Within r²SCAN, LaCu2Ag2 (I4/mmm) is found to have a mean atoms-in-molecules (AIM) basin volume for La of 22.7 Å3, a mean atoms-in-molecules (AIM) basin volume for Cu of 16.7 Å3 and a mean atoms-in-molecules (AIM) basin volume for Ag of 20.3 Å3.
Within r2SCAN+rVV10, Cs2SbH (Pnma) is found to have an enthalpy of formation of -0.46 eV per atom.
Ca3Zn2Ga (P-3m1) was studied in r²SCAN, where its C11 equals 82.0 GPa, its C12 equals 22.2 GPa, its C13 equals 13.6 GPa, its C33 equals 88.5 GPa, its C44 equals 23.8 GPa and its C14 equals -11.6 GPa.
Within r²SCAN, CsTlSiF6 (P312) is found to have a Si–F nearest-neighbor distance of 1.70 Å, a Tl–F nearest-neighbor distance of 2.72 Å and a Cs–F nearest-neighbor distance of 3.06 Å.
Within r²SCAN, Y2In2Al (P4/mbm) is found to have a reflectivity at 450 nm of 51 %, a reflectivity at 550 nm of 54 %, a reflectivity at 633 nm of 54 % and a reflectivity at 650 nm of 54 %.
Within r2SCAN shifted to the HSE06 gap + spin-orbit coupling, KZnNpO5 (potassium zinc neptunium oxide) (C2/c) is found to have a refractive index in the long-wavelength limit of 2.05, an electronic dielectric constant of 4.19, an index of refraction at 589 nm of 2.16, a long-wavelength refractive-index anisotropy of 0.032, a birefringence (λ = 589 nm) of 0.044 and a direct absorption edge (α = 1 μm⁻¹) of 2.65 eV.
Within r2SCAN+rVV10, NiVSe2 (P21/c) is found to have a Ni–Se nearest-neighbor distance of 2.30 Å and a V–Se nearest-neighbor distance of 2.47 Å.
Cs3AuSe2 (cesium gold selenide) (R-3c) was studied in r2SCAN+rVV10, where its energy separation between the two highest valence bands equals 0.00 eV.
Within r2SCAN+rVV10, Sr3BiAs (strontium bismuth arsenide) (Pmmn) is found to have a compression modulus of 35 GPa.
Within r2SCAN+rVV10, C18H32Cl2N12O4Zn (P-1) is found to have a C44 of 5.2 GPa, a C55 of 8.1 GPa, a C66 of 3.7 GPa, a C14 of -2.2 GPa, a C15 of 5.4 GPa and a C16 of 1.4 GPa.
Within r²SCAN, TiGaSi (titanium gallium silicide) (Cmcm) is found to have a minimum Si–Si interatomic distance of 2.46 Å, a minimum Ga–Ga interatomic distance of 2.57 Å and a Ti–Si nearest-neighbor distance of 2.60 Å.
tetragonal tungsten bronze Nb5O15Sr3 was studied in r²SCAN, where its average net Bader charge per Sr atom equals 1.68 e, its average net Bader charge per Nb atom equals 2.84 e and its average net Bader charge per O atom equals -1.28 e.